MgZrO3 [R3c], 600 K; DFT (r2SCAN); frequency below which heat is carried in 100 nm grains (50%): 101 cm-1; frequency below which heat is carried in 100 nm grains (90%): 312 cm-1